Calculated properties

Within hybrid DFT (HSE06), O on N's site in a stack of amorphous Al2O3 between TiN(001) electrodes (4.2 Å inside the electrode from interface 1, at a site bonded to 6 Ti, 8.6×10¹³ per cm²) (remark: one site in one model; not checked against measurements) is found to have an E^f at E_F of the metal electrode, vs. O₂ and N₂ molecules of -1.51 eV.
Within DFT (r2SCAN), a V_N defect in the TiN(111)–m-HfO₂(001)–TiN(111) sandwich (3.5 angstrom beneath interface no. 1 within the electrode, bonding partners 6 Ti, 6.3×10¹³ per square centimetre) (remark: one site in one model; not checked against measurements) is found to have an E_f(E_F,electrode) relative to molecular N₂ of 3.16 eV.
La substituting for Ta in a stack of amorphous Ta₂O₅ sandwiched between TiN(001) electrodes, with 5.2 nm⁻² of excess O (within the amorphous Ta₂O₅ layer, d = 10.3 Å from the electrode's outermost plane, interface 1, 7 O neighbours, 8.6×10¹³ cm^-2) was studied in hybrid DFT (HSE06) (remark: one site in one model; includes a wider rearrangement of the stack; a lone defect's would differ; a hybrid's energy for a metal is a doubtful reference; not checked against measurements), where its formation energy at the electrode's Fermi level (against double hcp La and bcc Ta) equals -1.09 eV.
Within hybrid DFT (HSE06), La-for-Zr substitution in a monoclinic ZrO₂(010) stack with TiN(001) electrodes on both sides and 5.5 extra O per nm² (N = 9.2×10¹³ cm⁻², m-ZrO₂ site coordinated to 7 O, 10.8 Å from the electrode's outermost plane at interface 1) (remark: one site in one model; a hybrid's energy for a metal is a doubtful reference; not checked against measurements) is found to have a defect formation energy with E_F fixed at the electrode's Fermi level and bulk dhcp La and hcp Zr as reservoirs of 1.36 eV.
Within DFT (PBEsol), an N vacancy in an m-HfO₂(001) stack contacted on both sides by TaN(001) electrodes (outermost electrode layer at interface 1, site coordinated by 5 Ta, 7.5×10¹³ cm⁻²) (remark: one site in one model; not checked against measurements) is found to have an E_f(E_F,electrode) relative to molecular N₂ of 3.06 eV.
Within DFT (PBEsol), the O_N defect in a TiN(111)/orthorhombic Hf₀.₅Zr₀.₅O₂/TiN(111) capacitor (3.5 angstrom beneath interface no. 1 within the electrode, bonding partners 6 Ti, 6.3×10¹³ per square centimetre) (remark: one site in one model; not checked against measurements) is found to have an E^f at E_F of the metal electrode, vs. O₂ and N₂ molecules of -1.66 eV.
Within hybrid DFT (HSE06), an extra N atom at an interstitial site in an amorphous SiO₂ stack between TiN(001) electrodes, O-enriched by 1.7 per nm² (2.0 Å from the outermost electrode layer at interface 1, areal density 8.6×10¹³ cm⁻²) (remark: one site in one model; not checked against measurements) is found to have an E_f(E_F,electrode) relative to molecular N₂ of 0.30 eV.
an O vacancy in a stack of monoclinic HfO2(001) between Ti3AlC(001) electrodes (8.7 Å from the electrode's outer plane at interface 1, in the monoclinic HfO2, at a site bonded to 3 Hf, 7.5×10¹³ per cm²) was studied in hybrid DFT (HSE06) (remark: one site in one model; includes a false magnetism of the electrode; far spins add noise; not checked against measurements), where its E_f(E_F,electrode) relative to molecular O₂ equals 6.58 eV, its reaction energy for O scavenging from this site by the electrode, interstitial incorporation in its interior (negative = exothermic) equals 2.59 eV, its reaction energy for O scavenging from this site by an existing C vacancy in the electrode (negative = exothermic) equals 1.32 eV and its segregation energy of this site's O to the nearer interface (negative = segregation favored) equals 1.22 eV.